Calculated properties

Crystal; Space group; System; Theory; Remark; Result
MoRh₃Al₂; P4/mmm, tetragonal; -; BEEF-vdW; -; lowest optical-branch frequency at the BZ center (negative for an imaginary mode) 111.1 cm^-1
VMoS₂Se₂; P6̄m2, hexagonal; -; rVV10; -; "density of electronic states g(E) within roughly 0.2 eV on either side of the Fermi level 0.418 states/eV per atom; DOS spin polarization near EF -51.21 %; VRH shear modulus G 28.98 GPa; Hill-averaged Young's modulus 72.85 GPa; single-crystal elastic constant C11 164.9 GPa; single-crystal elastic constant C12 43.36 GPa"
SrCaNCl; R3m, rhombohedral; -; DFT (PBEsol); -; volume per atom 20.3 A^3/atom
alpha-Mg₂C₃; -; (001)-plane biaxial strain: -1.2%; r2SCAN meta-GGA; -; volume per atom 12.4 A^3/atom
In2Al5P3Sb4; R3m; -; r2SCAN meta-GGA; -; "unit cell dimension a 4.233 Å; cell length c 72.91 Å; crystallographic density Dx 4.158 g/cc; mean nearest-neighbour distance 2.537 Å"
TiRhNi2; I4/mmm; on the lattice of TiRhCu2; MACE-MPA-0 (machine-learned potential); without LO-TO splitting; highest optical phonon frequency at Γ 182 cm^-1
BaLa2Zn2; Cmmm; on the lattice of BaCa2Zn2; r2SCAN meta-GGA; -; "mean nearest-neighbour distance 2.998 Å; average distance from the La site to its 6 nearest neighbors 3.207 Å"
Rb₂TlI₃; Immm, orthorhombic; (001) plane strained biaxially by +1.5%, remaining dimensions unchanged; GW (G0W0@HSE06); -; calculated band gap 5.57 eV
TiZr2V; F-43m; on the lattice of TiNb2V; DFT-LDA; -; "density of electronic states g(E) within roughly 0.2 eV on either side of the Fermi level 1.755 states/eV per atom; ⟨vF⟩ 3.334 10⁵ m/s; Drude plasma energy ħω_p averaged over directions 6.198 eV; mean ρ0 × λ over crystal directions 5.123 10⁻¹⁶ Ω m²"
Z-phase TaCrN; -; (001)-plane biaxial strain: +1.5%; DFT (PBEsol); -; "density of electronic states g(E) within roughly 0.2 eV on either side of the Fermi level 0.386 states/eV per atom; E(ε) − E(0) 11.70 meV atom⁻¹; mean in-plane stress (negative in compression) 10.91 GPa"
InGa₂NAs₂; Cm, monoclinic; -; HSE06 hybrid DFT; doubtful: it includes the strain energy of another functional's geometry; formation energy per atom -0.21 eV atom⁻¹
BeSiBi2; I-42d; -; r2SCAN meta-GGA; -; formation energy per atom 0.29 eV atom⁻¹
MgAg₂SnSe₄; P4̄2m, tetragonal; -; vdW-DF-cx; -; density of electronic states g(E) within roughly 0.2 eV on either side of the Fermi level 0.080 states/eV per atom
CuAg₇S₄; Cm, monoclinic; -; rVV10; -; calculated band gap 0.00 eV
Hf2ZnN; P63/mmc; at 6 GPa; WC; -; calculated band gap 0.00 eV
MnZn₃Te₄; P4̄2m, tetragonal; (110)-plane biaxial strain: -1.6%; DFT (PBEsol); -; "ω_max(Γ) of the simulation cell 215.1 cm^-1; largest local spin magnetic moment μ_spin 4.167 μB; E(ε) − E(0) 3.773 meV atom⁻¹; mean in-plane stress (negative in compression) -1.336 GPa"
MgSn3Se4; Cmmm; -; r2SCAN meta-GGA; -; formation energy per atom -0.63 eV atom⁻¹
NaScS₂O₈; P3̄m1, trigonal; -; TASK; -; calculated minimum vertical band gap 5.389 eV
Rh5Cd; P4/mmm; -; PET-OMAD-S (machine-learned potential); -; volume per atom 14.3 A^3/atom
HfTiS₄; P3̄m1, trigonal; -; DFT-LDA; -; calculated band gap 0.00 eV
CdZn₃O₄; P4̄m2, tetragonal; -; MACE-MPA-0 (machine-learned potential); -; "single-crystal elastic constant C44 46.31 GPa; νH 0.371; aggregate compressional wave velocity VP 5.239 km s⁻¹; S-wave velocity of the polycrystalline material 2.371 km s⁻¹; Debye characteristic temperature from elastic data 334.7 K"
Ag2CdGeTe4; I-42m; -; PET-MAD-S 1.6+D3(BJ) (machine-learned potential); -; volume per atom 31.7 A^3/atom
Cd₃MgS₄; Amm2, orthorhombic; -; PET-OMat-S (machine-learned potential); -; volume per atom 25.4 A^3/atom
HfNb₃PtIn; P1, triclinic; -; DFT (PBEsol); -; "density of electronic states g(E) within roughly 0.4 eV on either side of the Fermi level 0.796 states/eV per atom; VRH shear modulus G 47.00 GPa; Hill-averaged Young's modulus 128.9 GPa; νH 0.371; aggregate compressional wave velocity VP 4.400 km s⁻¹; S-wave velocity of the polycrystalline material 1.992 km s⁻¹"